DFT results

When Hg3Se2S [Imm2] is calculated with r2SCAN+rVV10, the magnetic moment per atom is 0.0 μB/atom.
When Ba16Cu31InO32 [C2/m] is calculated with HSE06, the magnetic moment per atom is 0.0 μB/atom.
We ran r2SCAN+rVV10 on ZnAlSbTe [R3m] and found that its magnetic moment per atom is 0.0 μB/atom.
We ran r2SCAN on Y7CdZr8N16 [P-1] and found that its magnetic moment per atom is 0.0 μB/atom.